DFT results

Tl4Ta2S11 [P-1, triclinic] was studied in RPBE (remark: it relaxed far from the starting structure), where its formation energy equals -0.58 eV atom⁻¹.
Within PBE0, B20 MnSi [P213, cubic] is found to have a formation energy of -0.01 eV atom⁻¹. When it is measured, the formation enthalpy is -60.2 kJ/mol.